DFT results

Within LDA, Rb2TeBrCl5 (#107) is found to have a ΔH_f of -1.5 eV atom⁻¹.
A F_{O} center in HfZrCO (#160) (substitution level 1/7) was studied in r2SCAN, where its DOS within ~0.4 eV of E_F equals 0.298 states/eV per atom.
The (100) surface plane of SrHfO3 (#62) (5.8 Å slab) was studied in LDA, where its EA equals 1.5 eV.
The (11-20) surface plane of InGaAlAs3 (#156) (8.2 Å slab) was studied in PBEsol, where its mean nearest-neighbor separation equals 2.475 Å, its slab thickness between the outermost nuclei equals 7.082 Å and its minimum nearest-neighbour distance equals 2.437 Å.